Within HSE, a substitutional Si on the site of a threefold Al with three N neighbours, near an interface of Si3N4 on polar Al0.25Ga0.75N (0.7 Å from interface 1 on the Al0.25Ga0.75N side, metal-face Al0.25Ga0.75N(0001) in contact with Si3N4) (remark: one site in one model) is found to have a net spin moment of the cell at charge -2 of 0.00 μ_B, a nearest-neighbor distance of the Si atom, to N, charge state -2 of 1.843 Å and an intrinsic atomic orbital (IAO) partial charge of Si in charge state -2 of 0.64 e.
The band of the N-H stretch of hydrogen-bonded NH2 bonded to Hf and Si (one mode per cell) at the reacting site after the step N-HfCl2(NH2)* + NH3 → N-HfCl(NH2)2* + HCl (earlier: HfCl4 binds at N-H and loses Cl as HCl, then NH3 replaces the grafted group's Cl with NH2, releasing HCl) on β-Si3N4(0001) with 6.0 NH2/nm² and 6.0 NH/nm² (lateral cell size 1.5 nm²) was studied in r²SCAN+rVV10 (remark: such values missed their lab check in r2SCAN+rVV10; the product may have lower forms), where its harmonic frequency ω equals 3172 1/cm and its ω_harm (D in place of H) equals 2306 1/cm.
the surface reaction SiH3N(CH3)2* → SiH2N(CH3)2* + H* over IrSi(011), Si-terminated, axes b < a < c, with a preadsorbed Si density of 7.6 per nm² (simulation cell of 1.57 nm² in the surface plane) was studied in rev-vdW-DF2 (remark: this method missed its lab check on clean surfaces' barriers), where its energy barrier for the surface reaction from the adsorbed initial state equals 0.27 eV and its transition-state level on the energy profile, with the gas-phase reactant as zero equals -0.71 eV.
Zr-site Y complexed with O-site N in HfZrO4 (Pc, no. 7) (ordered alloy, lowest-energy configuration for each charge state) was studied in HSE (remark: not checked against measurements), where its trap level E_t − E_v (1+/2+) equals 1.84 eV, its pressure coefficient of the energy separation from the VBM up to the (+2/+1) level equals -3 meV/GPa and its ∂(E_CBM − ε(+2/+1))/∂P equals 14 meV/GPa.
SnCl4 on clean monoclinic HfO2(-111) (not dissociated, surface concentration 0.76E14 cm-2) was studied in r²SCAN+rVV10, where its distortion energy of the surface on adsorption equals 1.35 eV, its E_def(adsorbate) equals 1.85 eV, its adsorbate-surface interaction energy E_int at the adsorbed geometry equals -6.05 eV, its dispersion component of the adsorption energy from the nonlocal correlation functional equals -0.63 eV, its change in zero-point energy upon adsorption equals 0.03 eV and its highest normal-mode wavenumber of the adsorbate in the harmonic approximation equals 387 1/cm.
Within r²SCAN+rVV10//rev-vdW-DF2, the reaction AlCpCl2* → AlCpCl* + Cl* on Al-terminated Ni2Al3(10-11) (remark: the same calculation in rev-vdW-DF2 missed its lab check) is found to have an energy barrier for the surface reaction from the adsorbed initial state of 0.41 eV and a transition-state level on the energy profile, with the gas-phase reactant as zero of -2.04 eV.
Si–Ge bond cleavage in SiF3-Ge(GeH3)3 (a cluster model of SiGe) by HF in aqueous solution (3 extra explicit H2O, [etchant] = 1 M, associative pathway) was studied in PBE0-D3(BJ)/SMD//B3LYP-D4 (remark: this method missed its lab check), where its ΔG of the reactant complex vs. separated reactants (25 °C) equals 35.1 kJ/mol, its relative free energy ΔG of the adduct IM1 at 25 °C (separated reactants taken as zero) equals 11.2 kJ/mol, its ΔG_TS2 relative to the free reactants (Si-Ge breaking, T = 25 °C) equals 75.8 kJ/mol, its ΔG(IM2) relative to isolated reactants (bond cleaved, new group on central atom, T = 25 °C) equals 71.7 kJ/mol, its relative Gibbs energy of TS3 at 25 °C (Si-O bond formation and H transfer, separated reactants = 0) equals 72.3 kJ/mol and its Gibbs free energy of the product complex relative to the separated reactants at 25 °C equals -52.0 kJ/mol.
Within r²SCAN, Re diffusion by exchange with a vacancy in TaSi2 (P6222, no. 180) (on the Ta sublattice, in a pair with one Ta vacancy) is found to have a net Bader charge of the Re atom in the transition state of -0.58 e, a magnetic moment of Re at the transition state of 0 μ_B, a transition-state relaxation volume of -0.7 Å^3, a nearest rhenium-silicon distance at the transition state of 2.52 Å and a nearest rhenium-tantalum distance at the transition state of 3.21 Å.
one Ne atom on free-standing monolayer 1H-MoS2 with a vacancy of one Mo and three of its S neighbours (cut from the upper face) (at the penetration transition state) was studied in r²SCAN+rVV10 (remark: the defect has reconstructed, with an atom moved to another site), where its highest harmonic wavenumber of the guest with the sheet frozen equals 317 1/cm, its harmonic wavenumber ν̃ of the 2nd highest guest mode (rigid membrane) equals 180 1/cm and its ν‡ along the reaction coordinate (sheet held fixed) equals 117 1/cm.
the reaction Mo(PF3)* → Mo* + PF3* on Mo/Si-terminated tetragonal MoSi2(110) was studied in harmonic transition-state theory on r²SCAN+rVV10//rev-vdW-DF2 (remark: the same calculation in rev-vdW-DF2 missed its lab check on barriers; a ligand is bound by another atom than usual; the saddle has no imaginary mode on a rigid slab), where its base-10 logarithm of the forward reaction rate constant in s⁻¹ at 200 °C equals 10.6, its base-10 logarithm of the forward reaction rate constant in s⁻¹ at 300 °C equals 11.0 and its base-10 logarithm of the forward reaction rate constant in s⁻¹ at 400 °C equals 11.2.
Within CCSD(T)//ωB97X-D3(BJ), the reaction of Al(CH3)3 with CH3CH2OH to form Al(CH3CH2O)(CH3)2 and CH4 in the gas phase is found to have an enthalpy change of the reaction at 298 K of -148.6 kJ/mol.
Within r²SCAN, an extra Ar atom in amorphous Ta4N5 (in one cell, at the most stable site, with nearby atoms Ta 2.64, N 2.76, Ta 2.95, N 2.96, N 3.03, N 3.03, Ta 3.23, Ta 3.37 Å away) (remark: a most stable site has a host atom moved to another place, and a lower one may have been missed; a learned potential made the glass) is found to have a Bader charge Q_B of argon of -0.06 e, an estimated partial volume per Ar atom of 19.3 Å^3 and a maximum host-atom displacement (N atom) of 2.84 Å.
Within ωB97M-V/SMD//B3LYP-D4, the aqueous cleavage of the Ga-N bond of GaCl2(H2O)-NH2 (a cluster model of GaN) by acid hydrolysis with H3O⁺ (3 further explicit waters, etchant at 1 mol/L, hydrolysis) (remark: this method missed its lab check; includes the metal's uptake of water; the metal may hold too few waters) is found to have a ΔG of the reactant complex vs. separated reactants (25 °C) of 8.8 kJ/mol.
Re on Al's site in α-Al2O3 (R-3c) (in its lowest form at each charge) was studied in HSE (remark: not checked against measurements), where its trap level E_t − E_v (0/1+) equals 4.75 eV, its pressure coefficient of the energy separation from the VBM up to the (+1/0) level equals 3 meV/GPa and its ∂(E_CBM − ε(+1/0))/∂P equals 48 meV/GPa.
Within CCSD(T)//ωB97X-D3(BJ), the gas-phase dissociative electron attachment e⁻ + Ga(SMe)3 → Ga(SMe)2 + SMe⁻ (remark: not checked against measurements) is found to have a thermochemical threshold at 0 K of 1.61 eV.
An O atom (neighbours Zn at 1.82 Å (which has 4 O), Zn at 1.91 Å (4 O), In at 2.14 Å (6 O)) in amorphous multicomponent oxide with In, Ga and Zn cations in a mole ratio of 1:1:2 (non-defective cell, melt-quench realization 8, spectrum broadened by 1 eV, photon energies calibrated using the experimental ZnO peak) was studied in r²SCAN with a full core hole (remark: such values missed their lab check; a learned potential made the glass), where its O K-edge absorption onset at a cross section of 0.25 Mb equals 531.56 eV, its center of gravity of the O K-edge absorption from 528 to 548 eV equals 538.63 eV, its photon energy of the 1st of 6 absorption maxima at the oxygen K edge equals 533.2 eV, its O K-edge absorption peak energy (2nd of 6 peaks) equals 535.2 eV, its hν at O K-edge XAS peak 3 of 6 equals 536.8 eV and its O K-edge XAS peak position (4th of 6 peaks) equals 539.9 eV.